DFT results

ωB97X-D3(BJ) gives the insertion ZnCl2(g) + SiCl2(g) → Zn(SiCl3)Cl(g) a q_Hirshfeld(Zn) in the product of 0.45 e and a q_Hirshfeld(Si) in the product of 0.19 e.